Q: What does AM05 give for monoclinic manganese cobalt phosphide (MnCoP4) [P2/m, No. 10] (cell parameters taken from MnRuP4)?
A: The net magnetic moment μ is 0.13 μ_B/atom.

Task: estimate the r2SCAN+D3(BJ) result for monoclinic ordered VPtS3Te0.5Se0.5 [Cm, No. 8].
Answer: net magnetic moment μ 0.17 μ_B/atom

Q: What does r2SCAN+rVV10 give for tetragonal Nb2MoCo intermetallic [P4/mmm, No. 123] (+1.2% [001] uniaxial strain)?
A: The net magnetic moment μ is 0.34 μ_B/atom.

Task: estimate the r²SCAN result for cubic Sc2TiAl intermetallic [Fm-3m, No. 225].
Answer: net magnetic moment μ 0.98 μ_B/atom

Q: What does HSE06 give for TmBi2O4Br [P4/mmm] (-1.5% biaxial strain in the (001) plane)?
A: The net magnetic moment μ is 0.25 μ_B/atom.

Q: What does PBEsol give for trigonal indium nickel vanadium bromide (InNiVBr6) [P312, No. 149] (remark: not the ground state)?
A: The net magnetic moment μ is 0.44 μ_B/atom.

Task: estimate the PBEsol result for tetragonal CrCo2Al intermetallic [I4/mmm, No. 139].
Answer: net magnetic moment μ 0.75 μ_B/atom
As measured, CrCo2Al (Fm-3m) has a saturation moment per atom of 0.388 μB (at 4.2 or 5 K).

Task: estimate the HSE12 result for rhombohedral lanthanum iron oxide [R-3c, No. 167] (-3% [0001] uniaxial strain).
Answer: net magnetic moment μ 1.00 μ_B/atom
As measured, unstrained LaFeO3 (orthorhombic perovskite, Pnma) has a saturation moment per atom of 0.0088 μB (single crystal, in a saturating field, weak ferromagnetic moment of canted antiferromagnet).

Q: What does PBEsol+SOC give for tetragonal dysprosium cobalt silicide (DyCoSi) [P4/nmm, No. 129]?
A: The net magnetic moment μ is 1.55 μ_B/atom.

Task: estimate the r²SCAN result for tetragonal Mn6FeCoNi4 intermetallic [I4/mmm, No. 139].
Answer: net magnetic moment μ 2.24 μ_B/atom

Task: estimate the optB86b-vdW+U result for monoclinic rubidium iron selenide (RbFeSe2) [C2/c, No. 15].
Answer: net magnetic moment μ 0.00 μ_B/atom

Task: estimate the r²SCAN result for Hf2CrN [P-3m1].
Answer: net magnetic moment μ 0.00 μ_B/atom

Q: What does LDA give for B2 cobalt monosilicide (sheared by +2.25% between the [001] and [110] axes)?
A: The net magnetic moment μ is 0.08 μ_B/atom.

Task: estimate the r²SCAN result for orthorhombic VCrPt4 intermetallic [Pmmm, No. 47] (-1.5% [010] uniaxial strain) (remark: doubtful).
Answer: net magnetic moment μ 0.24 μ_B/atom

Task: estimate the r2SCAN-L result for Fe7Al2 [P-3m1] (+3.6% biaxial strain in the (0001) plane, other dimensions held).
Answer: net magnetic moment μ 1.83 μ_B/atom

Task: estimate the sX-LDA result for orthorhombic barium copper oxide (BaCu3O4) [Cmmm, No. 65] (+3% [001] uniaxial strain) (remark: doubtful).
Answer: net magnetic moment μ 0.12 μ_B/atom

Q: What does PBEsol give for Nd2AuZnSi2 [P-6m2] (at 6 GPa)?
A: The net magnetic moment μ is 1.18 μ_B/atom.

Q: What does r2SCAN+rVV10 give for tetragonal TiNbMn2 intermetallic [P4/mmm, No. 123]?
A: The net magnetic moment μ is 0.15 μ_B/atom.

Q: What does HSE06 give for tetragonal Au2AgCoIn2 intermetallic [P-4m2, No. 115] (remark: not the ground state)?
A: The net magnetic moment μ is 0.35 μ_B/atom.

Task: estimate the BEEF-vdW result for tetragonal Fe2CuAl3 intermetallic [P4/mmm, No. 123].
Answer: net magnetic moment μ 0.00 μ_B/atom

Task: estimate the r2SCAN+rVV10 result for trigonal molybdenum manganese oxide (MoMn2O6) [P-31m, No. 162].
Answer: net magnetic moment μ 0.88 μ_B/atom

Q: What does HSE06 give for α-cobalt metal [P6_3/mmc, No. 194] (+1% [1-100] uniaxial strain) (remark: doubtful: the cell isn't fully relaxed)?
A: The net magnetic moment μ is 2.15 μ_B/atom.
When unstrained Co (P63/mmc) is measured, the saturation moment per atom is 1.7 μB (bulk).

Task: estimate the LDA result for cubic barium ruthenium zinc oxide (Ba2RuZnO6) [Fm-3m, No. 225] (+1% [111] uniaxial strain) (remark: not the ground state).
Answer: net magnetic moment μ 0.18 μ_B/atom

Q: What does optB88-vdW give for hexagonal iron diboride [P6/mmm, No. 191] (cell parameters taken from MoB2)?
A: The net magnetic moment μ is 1.01 μ_B/atom.